Computed values

CaCoIrP2 in I-4m2 by r2SCAN → magnetization M 0.00 μ_B/atom
TaFe5Pt6 in No. 65 by r2SCAN → magnetization M 1.35 μ_B/atom
WNi14Al in No. 123 by r2SCAN → magnetization M 0.37 μ_B/atom
La3BiO in Pm-3m by r²SCAN+rVV10 → magnetization M 0.00 μ_B/atom